With PBEsol, we obtain for Nb2MoZn (P4/mmm) (-2.25% uniaxial strain along [110]) a volume of 16 Å³ per atom.

With MACE-MPA-0 (machine-learned potential), we obtain for tetragonal sodium aluminum dioxide (NaAlO2) (I-42d) a volume of 13 Å³ per atom.

With r²SCAN+SOC, we obtain for trigonal TiNb2Mo2N5 (P3m1) a volume of 10 Å³ per atom.

Calculations on BaSr2In3Sn3H3 (R3) with PBE0+SOC yield a bulk modulus of 38 GPa.

Calculations on NbGa (Cmcm) (-1.5% biaxial strain in the (010) plane, other dimensions held) with PBEsol (remark: doubtful: the average over energy may be far from the value at the Fermi level itself, and can even change the other way) yield a density of states within about 0.2 eV of the Fermi level of 0.257 states/eV per atom.

Calculations on ilmenite-type magnesium metasilicate (+1.5% uniaxial deformation along [1-100], cell otherwise fixed) with PET-MAD-S 1.6 (machine-learned potential) yield an energy relative to the unstrained cell of 2.706 meV/atom and a uniaxial stress, positive in tension of 6.487 GPa.

Calculations on Cd2Si2PSb2As (C2) with HISS+SOC yield an electron effective mass of 0.15 electron masses.

With HISS, we obtain for orthorhombic hafnium monosilicide (HfSi) (Cmcm) a density of states within about 0.2 eV of the Fermi level of 0.191 states/eV per atom.

With PBEsol, we obtain for monoclinic InGa2AlSb2As2 (Cm) (uniaxial [001] strain of -2%) a lowest optical phonon at the zone centre (negative if imaginary) of 43.12 cm⁻¹.

Calculations on tetragonal Cu3BiS4 (I-42m) with WC yield a formation energy of -0.2 eV per atom.

With MS2, we obtain for ScAuSi (F-43m) a formation energy of -0.6 eV per atom.

Calculations on orthorhombic Cd3Hg3Se2Te4 (C222) with PBEsol+D3(BJ) yield a formation energy of -0.2 eV per atom.

With r²SCAN+D3(BJ)-ATM, we obtain for orthorhombic Sc6Pd3Li2Ag (Immm) a formation energy of -0.5 eV per atom.

Calculations on orthorhombic VFeIrPt (Pmmm) with PBEsol (remark: doubtful) yield a density of states within about 0.2 eV of the Fermi level of 0.711 states/eV per atom, a mean Fermi velocity of 3.137 10⁵ m/s, a spin polarisation near the Fermi level of -35.14 %, a shear modulus (Hill average) of 158.6 GPa, a Young's modulus (Hill average) of 392.7 GPa and a largest spin moment on one atom of 2.326 μB.

Calculations on rhombohedral CsCl3 (R-3m) with r2SCAN (remark: without LO-TO splitting) yield a highest zone-center phonon of 268 cm⁻¹.

Calculations on Ga8PAs7 (R3m) with LDA (remark: doubtful: it includes the strain energy of another functional's geometry) yield a formation energy of -0.3 eV per atom.